SnSi7C2Ge6 (Imm2); HSE; near-Fermi-level density of states (DOS, window half-width ≈ 0.4 eV): 0.109 states/eV per atom
Al3InSb2Bi2 (Fmm2, no. 42); HSE; calculated electronic band gap: 0.68 eV
VSnS3Se (Pm); rVV10; formation energy: -0.59 eV per atom
Pt5Cd (Cmmm, no. 65); GAM; atomic volume: 16.5 Å³ per atom
Al5Si (Cmmm, no. 65); OFR2; atomic volume: 15.5 Å³ per atom
Li2BaSrSb2 (P-4m2, no. 115); SevenNet-l3i5 (machine-learned potential); formation energy: -0.80 eV per atom
BiAlF6 (R-3, no. 148); GGA-PBEsol (remark: without LO-TO splitting); ω_max(Γ): 589 cm^-1
TiSb2O6F2 (P-3, no. 147); HSE06+D3; atomic volume: 15.8 Å³ per atom